Computed values

PBEsol on rescaled r²SCAN geometries gives the V_Ti–Ar complex in cubic titanium(III) nitride (TiN) (Fm-3m) (remark: not checked against measurements; the small cell strains the interstitial, raising its energy) a log10 of the vacancy-to-host-atom ratio at which half of the argon is trapped at 100 °C of -82.7, a log10 of the vacancy-to-host-atom ratio at which half of the argon is trapped at 400 °C of -45.3 and a log10 of the vacancy-to-host-atom ratio at which half of the argon is trapped at 800 °C of -28.0.
RPBE on rescaled r²SCAN geometries gives Ar trapped at a vacancy in Cu (Fm-3m) (remark: not checked against measurements; the small cell strains the interstitial, raising its energy) a log10 of the vacancy-to-host-atom ratio at which half of the argon is trapped at 100 °C of -47.7, a log10 of the vacancy-to-host-atom ratio at which half of the argon is trapped at 400 °C of -26.0 and a log10 of the vacancy-to-host-atom ratio at which half of the argon is trapped at 800 °C of -15.9.
r²SCAN+rVV10 on rescaled r²SCAN geometries gives Ar trapped at a vacancy of Al in Al3Sc (Pm-3m) (remark: not checked against measurements; the small cell strains the interstitial, raising its energy) a log10 of the vacancy-to-host-atom ratio at which half of the argon is trapped at 100 °C of -51.1, a log10 of the vacancy-to-host-atom ratio at which half of the argon is trapped at 400 °C of -28.2 and a log10 of the vacancy-to-host-atom ratio at which half of the argon is trapped at 800 °C of -17.6.
r²SCAN+rVV10 on rescaled r²SCAN geometries gives Ar trapped at a vacancy in Rh (Fm-3m) (remark: not checked against measurements; the small cell strains the interstitial, raising its energy) a log10 of the vacancy-to-host-atom ratio at which half of the argon is trapped at 100 °C of -101.0, a log10 of the vacancy-to-host-atom ratio at which half of the argon is trapped at 400 °C of -56.3 and a log10 of the vacancy-to-host-atom ratio at which half of the argon is trapped at 800 °C of -35.6.
r²SCAN+rVV10 on rescaled r²SCAN geometries predicts that the V_Al–Ar complex in cubic ruthenium monoaluminide (RuAl) (Pm-3m) (remark: not checked against measurements; the small cell strains the interstitial, raising its energy; the lone vacancy reconstructs, with one Ru atom moved from its own site to a site of Al) has a log10 of the vacancy-to-host-atom ratio at which half of the argon is trapped at 100 °C of -80.0, a log10 of the vacancy-to-host-atom ratio at which half of the argon is trapped at 400 °C of -44.2 and a log10 of the vacancy-to-host-atom ratio at which half of the argon is trapped at 800 °C of -27.6.